With PBEsol, we obtain for monoclinic Bi2 Cl1 In1 Se3 Te1 (Cm) (remark: doubtful: the cell and its end members may not have kept one structure) a ΔE_mix vs. C2/m Bi2InSe4Cl and C2/m Bi2InTe4Cl of 0.168 meV per atom.